Computed values

Q: What does r2SCAN-D4//ωB97X-D3(BJ) give for the gas-phase reaction e + BF$_{2}$Br → BFBr + F⁺ + 2e (remark: not checked against measurements)?
A: The thermochemical threshold at 0 K is 24.52 eV.

Q: What does ωB97M-V//ωB97X-D3(BJ) give for the reaction Co(CO)(NO)(PH$_{3}$)(g) + e⁻ → Co(CO)(PH$_{3}$)(g) + NO⁻(g) (remark: not checked against measurements; the double hybrid and the other functionals disagree; spin-contaminated)?
A: The thermochemical threshold at 0 K is 1.55 eV.

Q: What does PBE0-D3(BJ)//ωB97X-D3(BJ) give for the gas-phase dissociative electron attachment e⁻ + SnCl4(py) → SnCl3(py)⁻ (as loosely held pieces) + Cl (py: pyridine) (remark: not checked against measurements)?
A: The thermochemical threshold at 0 K is -0.23 eV.

Q: What does CCSD(T)//ωB97X-D3(BJ) give for the electron-induced cleavage of a free InH(OH$_{2}$) molecule into neutral InH, the H$_{2}$O⁺ fragment ion and 2 outgoing electrons (remark: not checked against measurements)?
A: The thermochemical threshold at 0 K is 12.78 eV.

Task: estimate the ωB97M-V//ωB97X-D3(BJ) result for neutral loss of NCO on electron ionization of gaseous WCl$_{5}$(NCO) (products: WCl$_{5}$⁺ + NCO + 2 e⁻) (remark: not checked against measurements).
Answer: thermochemical threshold at 0 K 11.15 eV

Q: What does B2GP-PLYP-D3(BJ)//ωB97X-D3(BJ) give for the gas-phase dissociative electron attachment e⁻ + SnCpCl3 → SnCl3 + Cp⁻ (remark: not checked against measurements)?
A: The thermochemical threshold at 0 K is 0.49 eV.

Task: estimate the CCSD(T)//ωB97X-D3(BJ) result for the gas-phase dissociative electron attachment e⁻ + BMe2(NMe3) → BMe(NMe3) + CH3⁻ (remark: not checked against measurements).
Answer: thermochemical threshold at 0 K 3.56 eV

Task: estimate the ωB97M-V//ωB97X-D3(BJ) result for the reaction ZnBr$_{2}$(g) + e⁻ → ZnBr⁻(g) + Br(g) (remark: not checked against measurements).
Answer: thermochemical threshold at 0 K 1.54 eV

Task: estimate the ωB97M-V//ωB97X-D3(BJ) result for the gas-phase dissociative ionization e⁻ + RuCl(OH) → RuCl⁺ + OH + 2 e⁻ (remark: not checked against measurements).
Answer: thermochemical threshold at 0 K 11.93 eV

Q: What does CCSD(T)//ωB97X-D3(BJ) give for the gas-phase dissociative electron attachment e⁻ + SeMe(vinyl) → SeMe + C2H3⁻ (remark: not checked against measurements)?
A: The thermochemical threshold at 0 K is 2.45 eV.

Q: What does ωB97M-V//ωB97X-D3(BJ) give for the gas-phase dissociative ionization e⁻ + CBr2I → CBrI + Br⁺ + 2 e⁻ (remark: not checked against measurements)?
A: The thermochemical threshold at 0 K is 14.07 eV.

Q: What does ωB97M-V//ωB97X-D3(BJ) give for the gas-phase dissociative electron attachment e⁻ + Me2O → CH2OMe + H⁻ (parent molecule: dimethyl ether) (remark: not checked against measurements)?
A: The thermochemical threshold at 0 K is 3.28 eV.

Q: What does PBE0-D3(BJ)//ωB97X-D3(BJ) give for the gas-phase ion-pair formation e⁻ + Nb(NtBu)F → Nb(NtBu)⁺ + F⁻ + e⁻ (remark: not checked against measurements)?
A: The thermochemical threshold at 0 K is 9.06 eV.

Task: estimate the CCSD(T)//ωB97X-D3(BJ) result for the reaction CoI(CO)(g) + e⁻ → Co(CO)⁻(g) + I(g) (remark: not checked against measurements).
Answer: thermochemical threshold at 0 K 2.44 eV

Q: What does PBE0-D3(BJ)//ωB97X-D3(BJ) give for the gas-phase dissociative electron attachment e⁻ + Ru(allyl)2(CO) → Ru(allyl)(CO) + allyl⁻ (remark: not checked against measurements)?
A: The thermochemical threshold at 0 K is 2.38 eV.

Task: estimate the B2GP-PLYP-D3(BJ)//ωB97X-D3(BJ) result for the gas-phase dissociative electron attachment e⁻ + SnMe3(NH2) → SnMe3⁻ + NH2 (remark: not checked against measurements).
Answer: thermochemical threshold at 0 K 1.71 eV

Q: What does PBE0-D3(BJ)//ωB97X-D3(BJ) give for the gas-phase ion-pair formation e⁻ + ZrF(OH)3 → Zr(OH)3⁺ + F⁻ + e⁻ (remark: not checked against measurements)?
A: The thermochemical threshold at 0 K is 9.65 eV.

Task: estimate the B2GP-PLYP-D3(BJ)//ωB97X-D3(BJ) result for the gas-phase dissociative electron attachment e⁻ + BH2(NHMe) → BH(NHMe)⁻ + H (remark: not checked against measurements).
Answer: thermochemical threshold at 0 K 4.60 eV

Task: estimate the ωB97M-V//ωB97X-D3(BJ) result for the gas-phase dissociative ionization e⁻ + InMe3(NCMe) → InMe2(NCMe)⁺ + CH3 + 2 e⁻ (NCMe: acetonitrile) (remark: not checked against measurements).
Answer: thermochemical threshold at 0 K 7.61 eV

Q: What does r2SCAN-D4//ωB97X-D3(BJ) give for the gas-phase dissociative ionization e⁻ + ScH(OMe)2 → ScH(OMe) + OCH3⁺ (rearranged) + 2 e⁻ (remark: not checked against measurements)?
A: The thermochemical threshold at 0 K is 12.30 eV.

Q: What does ωB97M-V//ωB97X-D3(BJ) give for the gas-phase reaction e + Si(O)H$_{2}$ → SiH$_{2}$ + O⁺ + 2e (remark: not checked against measurements)?
A: The thermochemical threshold at 0 K is 19.98 eV.

Q: What does PBE0-D3(BJ)//ωB97X-D3(BJ) give for the gas-phase dissociative ionization e⁻ + InMe(iPr) → InMe + iPr⁺ + 2 e⁻ (remark: not checked against measurements)?
A: The thermochemical threshold at 0 K is 8.07 eV.

Q: What does PBE0-D3(BJ)//ωB97X-D3(BJ) give for the gas-phase dissociative electron attachment e⁻ + Re(OH)2 → Re(OH) + OH⁻ (remark: not checked against measurements; a ground state's spin is unsure)?
A: The thermochemical threshold at 0 K is 2.95 eV.

Task: estimate the PBE0-D3(BJ)//ωB97X-D3(BJ) result for the gas-phase dissociative ionization e⁻ + BH(OEt) → B(OEt)⁺ + H + 2 e⁻ (remark: not checked against measurements).
Answer: thermochemical threshold at 0 K 11.10 eV

Q: What does PBE0-D3(BJ)//ωB97X-D3(BJ) give for the gas-phase reaction e + SnClBr$_{3}$ → SnBr$_{3}$ + Cl⁺ + 2e (remark: not checked against measurements)?
A: The thermochemical threshold at 0 K is 16.37 eV.

Q: What does r2SCAN-D4//ωB97X-D3(BJ) give for dissociative electron attachment to gas-phase InH$_{2}$(NiPr$_{2}$) producing InH$_{2}$⁻ and NiPr$_{2}$ (remark: not checked against measurements)?
A: The thermochemical threshold at 0 K is 1.10 eV.

Q: What does r2SCAN-D4//ωB97X-D3(BJ) give for the gas-phase ion-pair formation e⁻ + Zn(CH2tBu)Cl → ZnCl⁻ + CH2tBu⁺ (rearranged) + e⁻ (remark: not checked against measurements)?
A: The thermochemical threshold at 0 K is 7.33 eV.

Task: estimate the CCSD(T)//ωB97X-D3(BJ) result for the Pd⁺ + H + 2e⁻ channel of gas-phase PdH electron ionization (remark: not checked against measurements; includes a large, rough spin-orbit shift).
Answer: thermochemical threshold at 0 K 10.57 eV

Task: estimate the CCSD(T)//ωB97X-D3(BJ) result for the gas-phase reaction e + PH$_{2}$Br → PHBr + H⁺ + 2e (remark: not checked against measurements).
Answer: thermochemical threshold at 0 K 16.86 eV

Task: estimate the r2SCAN-D4//ωB97X-D3(BJ) result for the gas-phase dissociative electron attachment e⁻ + TaCl4(OMe) → TaCl4⁻ + OCH3 (remark: not checked against measurements; a ground state's spin is unsure).
Answer: thermochemical threshold at 0 K 2.32 eV

Q: What does CCSD(T)//ωB97X-D3(BJ) give for the gas-phase dissociative electron attachment e⁻ + IrS → Ir + S⁻ (remark: not checked against measurements; some of this molecule's thresholds have a large triples correction; includes a large, rough spin-orbit shift)?
A: The thermochemical threshold at 0 K is 2.19 eV.

Q: What does r2SCAN-D4//ωB97X-D3(BJ) give for the electron-induced cleavage of a free Te(NH$_{2}$)$_{2}$ molecule into neutral Te(NH$_{2}$), the NH$_{2}$⁺ fragment ion and 2 outgoing electrons (remark: not checked against measurements)?
A: The thermochemical threshold at 0 K is 13.21 eV.